Calculated properties

Compound  Space group  System  Method  Remark  Result
YSc2N3  P-3m1  neutral vacancy on the N sublattice (next to 6 Sc), cell size N_atoms = 24  DFT (r2SCAN)  -  mean radial shift ⟨Δr⟩ of the defect's first neighbours (negative if inward) 0.073 angstrom; greatest distance moved by any host atom 0.073 angstrom
Pd8InSn2  Immm  neutral vacancy on the Sn sublattice, cell size N_atoms = 33  DFT (r2SCAN)  -  mean radial shift ⟨Δr⟩ of the defect's first neighbours (negative if inward) -0.090 angstrom; greatest distance moved by any host atom 0.191 angstrom
Ba2CuGeSi2  Fmmm  neutral vacancy on the Si sublattice, cell size N_atoms = 24  DFT (r2SCAN)  -  mean radial shift ⟨Δr⟩ of the defect's first neighbours (negative if inward) 0.224 angstrom; greatest distance moved by any host atom 0.431 angstrom
TiIr2Cu  P4/mmm  neutral vacancy on the Ti sublattice, cell size N_atoms = 32  DFT (r2SCAN)  -  mean radial shift ⟨Δr⟩ of the defect's first neighbours (negative if inward) -0.037 angstrom; greatest distance moved by any host atom 0.054 angstrom
In4Ga3Sb7  Imm2  neutral Sb vacancy (site 7 of 7), 28-atom cell  DFT (r2SCAN)  -  mean radial shift ⟨Δr⟩ of the defect's first neighbours (negative if inward) -0.249 angstrom; greatest distance moved by any host atom 1.043 angstrom
Cr8Ru  I4/mmm  neutral vacancy on the Cr sublattice (14-fold site), cell size N_atoms = 27  DFT (r2SCAN)  -  mean radial shift ⟨Δr⟩ of the defect's first neighbours (negative if inward) -0.005 angstrom; greatest distance moved by any host atom 0.027 angstrom
Hf3Ta4C7  C2/m  neutral Ta-on-Hf antisite (site 2 of 2), cell size N_atoms = 42  DFT (r2SCAN)  -  mean radial shift ⟨Δr⟩ of the defect's first neighbours (negative if inward) -0.042 angstrom; greatest distance moved by any host atom 0.043 angstrom
Ca2Ir2GeSi  P4mm  neutral Ge vacancy, 24-atom cell  DFT (r2SCAN)  -  mean radial shift ⟨Δr⟩ of the defect's first neighbours (negative if inward) -0.007 angstrom; greatest distance moved by any host atom 0.135 angstrom
Sr2Au3ZnGa4  P-4m2  neutral vacancy on the Sr sublattice, cell size N_atoms = 40  DFT (r2SCAN)  -  mean radial shift ⟨Δr⟩ of the defect's first neighbours (negative if inward) -0.042 angstrom; greatest distance moved by any host atom 0.203 angstrom
Sr2In  I4/mmm  neutral vacancy on the Sr sublattice, cell size N_atoms = 27  DFT (r2SCAN)  -  mean radial shift ⟨Δr⟩ of the defect's first neighbours (negative if inward) -0.030 angstrom; greatest distance moved by any host atom 0.471 angstrom
Sc4InN5  R-3m  neutral vacancy on the Sc sublattice (site 1 of 2), cell size N_atoms = 30  DFT (r2SCAN)  -  mean radial shift ⟨Δr⟩ of the defect's first neighbours (negative if inward) 0.152 angstrom; greatest distance moved by any host atom 0.156 angstrom
La3YGa4  P4/mmm  neutral vacancy on the La sublattice (14-fold site), cell size N_atoms = 32  DFT (r2SCAN)  -  mean radial shift ⟨Δr⟩ of the defect's first neighbours (negative if inward) -0.129 angstrom; greatest distance moved by any host atom 0.532 angstrom
MgSc6SnN8  P-42m  neutral vacancy on the N sublattice (next to 1 Mg and 3 Sc), cell size N_atoms = 32  hybrid DFT (HSE06)  -  mean radial shift ⟨Δr⟩ of the defect's first neighbours (negative if inward) 0.068 angstrom; greatest distance moved by any host atom 0.104 angstrom
Hf2Te3  R-3  neutral vacancy on the Hf sublattice (7-fold site), cell size N_atoms = 30  DFT (r2SCAN)  -  mean radial shift ⟨Δr⟩ of the defect's first neighbours (negative if inward) -0.053 angstrom; greatest distance moved by any host atom 0.097 angstrom
Ti2NbMn3  P4/mmm  neutral Nb-on-Mn antisite (next to 8 Ti), 24-atom cell  DFT (r2SCAN)  -  mean radial shift ⟨Δr⟩ of the defect's first neighbours (negative if inward) 0.032 angstrom; greatest distance moved by any host atom 0.043 angstrom
Ti3Mo2Ni  P4/mmm  neutral vacancy on the Mo sublattice, cell size N_atoms = 24  DFT (r2SCAN)  doubtful: the result may have an error that comes from the set-up or the analysis  mean radial shift ⟨Δr⟩ of the defect's first neighbours (negative if inward) -0.002 angstrom
Ag12Zn3Al  P4/mmm  neutral Zn vacancy (site 2 of 2), 32-atom cell  DFT (r2SCAN)  -  mean radial shift ⟨Δr⟩ of the defect's first neighbours (negative if inward) -0.018 angstrom; greatest distance moved by any host atom 0.063 angstrom
NiAgCu6  Pm  neutral Ag vacancy, 32-atom cell  DFT (r2SCAN)  -  mean radial shift ⟨Δr⟩ of the defect's first neighbours (negative if inward) -0.062 angstrom; greatest distance moved by any host atom 0.130 angstrom
La3RhAg2In3  P31m  neutral In-on-Ag antisite, cell size N_atoms = 27  DFT (r2SCAN)  -  mean radial shift ⟨Δr⟩ of the defect's first neighbours (negative if inward) 0.042 angstrom; greatest distance moved by any host atom 0.089 angstrom
Ba3SrMg8  P3m1  neutral Sr-on-Ba antisite (next to 1 Ba, 12 Mg and 3 Sr), cell size N_atoms = 36  DFT (r2SCAN)  -  mean radial shift ⟨Δr⟩ of the defect's first neighbours (negative if inward) -0.032 angstrom; greatest distance moved by any host atom 0.054 angstrom
W2Mo2Se5Te3  Pm  neutral vacancy on the Se sublattice (site 1 of 5), cell size N_atoms = 24  r²SCAN+rVV10  -  mean radial shift ⟨Δr⟩ of the defect's first neighbours (negative if inward) -0.085 angstrom; greatest distance moved by any host atom 0.141 angstrom
ScPd2Ag  P4/mmm  neutral vacancy on the Sc sublattice, cell size N_atoms = 32  DFT (r2SCAN)  -  mean radial shift ⟨Δr⟩ of the defect's first neighbours (negative if inward) -0.019 angstrom; greatest distance moved by any host atom 0.083 angstrom
Bi3SbSTe5  Cm  neutral vacancy on the Bi sublattice (site 2 of 3), cell size N_atoms = 30  rVV10  -  mean radial shift ⟨Δr⟩ of the defect's first neighbours (negative if inward) -0.107 angstrom; greatest distance moved by any host atom 0.238 angstrom
Nb4MoCN4  P3m1  neutral vacancy on the Nb sublattice (site 1 of 4), cell size N_atoms = 40  DFT (r2SCAN)  -  mean radial shift ⟨Δr⟩ of the defect's first neighbours (negative if inward) 0.064 angstrom; greatest distance moved by any host atom 0.155 angstrom